When triclinic C18H28Br2 (P-1) is calculated with r2SCAN+rVV10, the theoretical E_g (direct) is 4.28 eV.
We ran hybrid DFT (HSE06) on tetragonal lithium bismuth palladium oxide (LiBiPd2O4) (P4/nmm) and found that its theoretical E_g (direct) is 2.19 eV, its bandgap calculated with spin–orbit coupling (SOC) is 1.65 eV and its theoretical E_g^dir (with SOC) is 2.19 eV.
When monoclinic Rb2Mg2SeS2 (C2/m) is calculated with hybrid DFT (HSE06), the theoretical E_g (direct) is 2.68 eV and the bandgap calculated with spin–orbit coupling (SOC) is 2.62 eV.
We ran hybrid DFT (HSE06) on PrPmV2O8 (I-4m2) (remark: 4f levels left out) and found that its theoretical E_g (direct) is 4.52 eV.
We ran hybrid DFT (HSE06) on triclinic potassium mercury vanadium bromide (KHg2VBr8) (P-1) and found that its theoretical E_g (direct) is 2.51 eV and its bandgap calculated with spin–orbit coupling (SOC) is 2.48 eV.
We ran hybrid DFT (HSE06) on C7H7Cl2NO2S (P-1) and found that its theoretical E_g (direct) is 4.55 eV and its bandgap calculated with spin–orbit coupling (SOC) is 4.50 eV.
When monoclinic C17H20ClN (P2_1) is calculated with r2SCAN+rVV10, the theoretical E_g (direct) is 3.76 eV.
We ran hybrid DFT (HSE06) on orthorhombic Cd3TeSe2 (Fdd2) and found that its theoretical E_g (direct) is 1.44 eV, its bandgap calculated with spin–orbit coupling (SOC) is 1.25 eV and its theoretical E_g^dir (with SOC) is 1.25 eV.
When monoclinic Li2In2Se3S (C2) is calculated with hybrid DFT (HSE06), the theoretical E_g (direct) is 2.71 eV and the bandgap calculated with spin–orbit coupling (SOC) is 2.64 eV.
When rhombohedral Rb2Sr(SeO3)2 (R-3m) is calculated with DFT (r2SCAN), the theoretical E_g (direct) is 4.84 eV.
When monoclinic cerium indium chloride (Ce2In5Cl12) (C2/m) is calculated with r2SCAN+U, the theoretical E_g (direct) is 0.59 eV.
We ran r2SCAN+U on Tutton salt Tl2Ni(SO4)2·6H2O and found that its theoretical E_g (direct) is 4.90 eV and its bandgap calculated with spin–orbit coupling (SOC) is 4.69 eV.
We ran hybrid DFT (HSE06) on monoclinic rubidium manganese bromide (RbMnBr4) (C2/c) and found that its theoretical E_g (direct) is 1.03 eV.
We ran hybrid DFT (HSE06) on monoclinic C5H9ClN6O2 (P2_1) and found that its theoretical E_g (direct) is 3.85 eV and its bandgap calculated with spin–orbit coupling (SOC) is 3.79 eV.
When trigonal mercury zinc nickel fluoride (HgZnNiF6) (P-31c) is calculated with hybrid DFT (HSE06), the theoretical E_g (direct) is 3.65 eV and the bandgap calculated with spin–orbit coupling (SOC) is 3.58 eV.
When monoclinic SrGeV2O8 (C2/m) is calculated with hybrid DFT (HSE06), the theoretical E_g (direct) is 4.98 eV and the bandgap calculated with spin–orbit coupling (SOC) is 4.61 eV.